First-principles data

Task: estimate the PBE0-D3(BJ)/SMD//B3LYP-D4 result for silicon–chlorine bond scission in SiCl(OH)2-Cl on reaction with HF2⁻ under aqueous conditions (microsolvated by 3 extra waters, 1 mol/L etchant, associative route) (remark: this method missed its lab check; the change with temperature is unreliable).
Answer: log10 of the Eyring rate constant per bond (s⁻¹) at 80 °C and 1 M etchant 5.9

Task: estimate the ωB97M-V/C-PCM//B3LYP-D4 result for aqueous-phase Si–O bond scission via O-attack of NH2OH on the SiO2 model cluster Si(OH)F2-OSiH3 (microsolvated by 3 extra waters, 1 mol/L etchant, associative route) (remark: this method missed its lab check; the change with temperature is unreliable).
Answer: log10 of the Eyring rate constant per bond (s⁻¹) at 80 °C and 1 M etchant 0.6

Task: estimate the LC-ωPBE-D3(BJ)/SMD//B3LYP-D4 result for the wet-etch step in which aqueous F⁻ breaks the Ge-Sn bond of the GeSn cluster model GeH2(OH)-SnH3 (explicit solvation by 3 extra waters, 1 molar etchant, direct channel, not via an adduct) (remark: this method missed its lab check; the change with temperature is unreliable).
Answer: log10 of the Eyring rate constant per bond (s⁻¹) at 80 °C and 1 M etchant -9.7

Q: What does ωB97M-V/C-PCM//B3LYP-D4 give for the aqueous SiH(SiH3)2-SiH3 + H2O reaction assisted by NH3 (Si–Si cleavage in a cluster model of silicon) (microsolvated by 3 extra waters, 1 mol/L etchant, associative route) (remark: this method missed its lab check; the change with temperature is unreliable)?
A: The log10 of the Eyring rate constant per bond (s⁻¹) at 80 °C and 1 M etchant is -4.3.

Q: What does PBE0-D3(BJ)/SMD//B3LYP-D4 give for the aqueous cleavage of the Ge-Si bond of Ge(GeH3)(SiH3)(OH)-SiH3 (a cluster model of SiGe) by HF2⁻ (3 further explicit waters, etchant at 1 mol/L, direct path with no adduct) (remark: this method missed its lab check; the change with temperature is unreliable; rough, as its top isn't a saddle; ωB97M-V's barriers for Ge and SiGe are far above those from measured etch rates)?
A: The log10 of the Eyring rate constant per bond (s⁻¹) at 80 °C and 1 M etchant is -10.8.

Q: What does r²SCAN-D4/SMD//B3LYP-D4 give for the aqueous cleavage of the Si-O bond of Si(OSi(OH)3)F2-OSi(OH)3 (a cluster model of SiO2) by HF with H3O⁺ (3 more waters included explicitly, 1 mol dm⁻³ etchant with its components already associated, proceeds associatively) (remark: this method missed its lab check; the change with temperature is unreliable)?
A: The log10(k_Eyring/s⁻¹) per bond at 80 °C with 1 mol/L pre-associated etchant is 4.7.

Task: estimate the ωB97M-V/C-PCM//B3LYP-D4 result for Si–O bond cleavage in SiF3-OB(OH)2 (a borosilicate glass cluster model) by HF2⁻ in aqueous solution (microsolvated by 3 extra waters, 1 mol/L etchant, associative route) (remark: this method missed its lab check; the change with temperature is unreliable).
Answer: log10 of the Eyring rate constant per bond (s⁻¹) at 80 °C and 1 M etchant 8.6

Task: estimate the r²SCAN-D4/SMD//B3LYP-D4 result for the aqueous cleavage of the P-O bond of PO(OH)2-OSi(OH)3 (a cluster model of phosphosilicate glass) by HF with H3O⁺ (3 more waters included explicitly, 1 mol dm⁻³ etchant with its components already associated, proceeds associatively) (remark: this method missed its lab check; the change with temperature is unreliable).
Answer: log10(k_Eyring/s⁻¹) per bond at 80 °C with 1 mol/L pre-associated etchant -1.7

Task: estimate the PBE0-D3(BJ)/SMD//B3LYP-D4 result for the aqueous cleavage of the Si-O bond of Si(OH)-O at a corner of the prism Si6O9, on the edge between its two triangles, whose other corners bear H (a cluster model of SiO2) by acid hydrolysis with H3O⁺ (microsolvated by 3 extra waters, 1 mol/L etchant, associative route) (remark: this method missed its lab check; the change with temperature is unreliable; probably too high, as the hydronium must stay beside the bond).
Answer: log10 of the Eyring rate constant per bond (s⁻¹) at 80 °C and 1 M etchant -3.5 and log10 of the Eyring rate constant per bond (s⁻¹) at 160 °C and 1 M etchant -2.1

Task: estimate the LC-ωPBE-D3(BJ)/SMD//B3LYP-D4 result for the aqueous wet-etch step in which water breaks the Ge-H bond of the germanium model cluster Ge(GeH3)(OH)2-H (neat H₂O, associative path, 3 added explicit H₂O) (remark: this method missed its lab check; the change with temperature is unreliable; ωB97M-V's barriers for Ge and SiGe are far above those from measured etch rates).
Answer: log10 of the per-bond transition state theory rate in s⁻¹ at 80 °C in pure H2O -10.9 and log10 of the per-bond transition state theory rate in s⁻¹ at 160 °C in pure H2O -8.2

Task: estimate the ωB97M-V/C-PCM//B3LYP-D4 result for the rupture by HF in an aqueous medium of the germanium-germanium bond in the Ge(GeH3)(SiH3)(OH)-GeH3 cluster used to model SiGe (explicit solvation by 3 extra waters, 1 molar etchant, direct channel, not via an adduct) (remark: this method missed its lab check; the change with temperature is unreliable; ωB97M-V's barriers for Ge and SiGe are far above those from measured etch rates).
Answer: log10 of the Eyring rate constant per bond (s⁻¹) at 80 °C and 1 M etchant -9.4

Task: estimate the r²SCAN-D4/SMD//B3LYP-D4 result for silicon–chlorine bond scission in SiCl2(OH)-Cl on reaction with OH⁻ under aqueous conditions (microsolvated by 3 extra waters, 1 mol/L etchant, associative route) (remark: this method missed its lab check; the change with temperature is unreliable).
Answer: log10 of the Eyring rate constant per bond (s⁻¹) at 80 °C and 1 M etchant 2.4